Simulation summary

compound & symmetry & system & theory & remark & surface energy per unit area [J/m^2] \\
\hline
orthorhombic BaZn$_{2}$Sb$_{2}$ & Pnma, orthorhombic & (0 1 0) surface & r2SCAN+rVV10 & - & 0.7 \\
triclinic Hg$_{8}$Zn$_{3}$ReTe$_{12}$ & P1, triclinic & (0 1 0) surface & r2SCAN+rVV10 & - & 0.3 \\
tetragonal Rb$_{8}$Na$_{16}$Sb$_{7}$AsSe$_{32}$ & I$\bar{4}$2m, tetragonal & (3 0 1) surface & DFT (r2SCAN) & perhaps lowered by a distortion & 0.3 \\
La3Pd6Al2 & Im-3m & (310) surface & DFT (r2SCAN) & - & 1.2 \\
hexagonal WNiP$_{2}$ & P6$_{3}$/mmc, hexagonal & (10$\bar{1}$4) surface, spin polarization neglected & DFT (r2SCAN) & - & 1.6 \\
Hf2Al & I4/mcm & (001) surface & DFT (PBEsol) & - & 2.1 \\
orthorhombic SrCaSn & Pnma, orthorhombic & (1 1 2) surface & r2SCAN+rVV10 & - & 0.8 \\
inverse trirutile Cr$_{2}$WO$_{6}$ & P4$_{2}$/mnm, tetragonal & (2 1 1) surface & r2SCAN+U & - & 1.5 \\
Zr8C4O & P-4m2 & (001) surface & DFT (r2SCAN) & - & 1.8 \\
La2WO6 & Pmn21 & (011) surface & DFT (r2SCAN) & perhaps lowered by a distortion & 0.8 \\
kesterite AgCuZnSnSe$_{4}$ & - & (1 0 1) surface & r2SCAN+rVV10 & - & 0.5 \\
Hf2Fe3Si & P63/mmc & (10-11) surface & DFT (r2SCAN) & - & 2.6 \\